DFT results

## H-passivated Si(111) (initially one H per top-layer Si) with HF added at a coverage of 5.2 nm⁻², recoil ejection of SiF3 from the surface, surface-normal impulse toward the vacuum on all of SiF₃, linked to the slab by 1 Si–Si bond, its Si located 1.13 Å below the uppermost atom, 1.15 nm² cell at 0 K
RPBE on r2SCAN geometries results
remark: the same calculation in r2SCAN missed its lab check on differences between elements' cohesive energies
energy cost of removing a neutral SiF₃ group with both fragment and surface held rigid: 3.00 eV